Computed values

- PdCuS2 (Pmna), cell parameters taken from PtCuS2: r²SCAN+SOC density of states within about 0.2 eV of the Fermi energy 0.282 states/eV per atom
- HfPdNi2Ge2 (P4mm), +2% equibiaxial strain in (001): DFT (r2SCAN) density of states within about 0.2 eV of the Fermi energy 0.894 states/eV per atom, polarization-averaged intraband plasma energy 3.824 eV, bare in-plane plasma frequency ω_p,ab 4.160 eV, direction-averaged ρλ 10.90 10⁻¹⁶ Ω m², ab-plane ρ × λ 9.648 10⁻¹⁶ Ω m², strain energy E_s 4.400 meV per atom
- titanium mononitride, +2% equibiaxial strain in (111): LAK density of states within about 0.2 eV of the Fermi energy 0.445 states/eV per atom, avg. Fermi velocity v_F 6.754 10⁵ m/s, strain energy E_s 14.53 meV per atom, average of the two in-plane principal stresses (tension taken as positive) 10.98 GPa
- MgRhAgGa (F-43m): hybrid DFT (HSE06) density of states within about 0.2 eV of the Fermi energy 0.372 states/eV per atom, avg. Fermi velocity v_F 8.994 10⁵ m/s, G_VRH 28.26 GPa, polycrystalline Young's modulus (Hill) 78.71 GPa, c11 132.6 GPa, c12 117.0 GPa
- CaAg2Ga3 (P6/mmm): hybrid DFT (HSE06) (remark: doubtful: the k-mesh, or the interpolation on it, may be too coarse) density of states within about 0.2 eV of the Fermi energy 0.289 states/eV per atom
- Hf3RuGa2 (P4/mmm): DFT (LDA) density of states within about 0.2 eV of the Fermi energy 0.710 states/eV per atom
- Ti3VC2Ga2 (P3m1): DFT (r2SCAN) density of states within about 0.2 eV of the Fermi energy 0.420 states/eV per atom
- TaRhCoZn (I-4m2), 10 GPa: optB86b-vdW density of states within about 0.2 eV of the Fermi energy 0.363 states/eV per atom, avg. Fermi velocity v_F 5.288 10⁵ m/s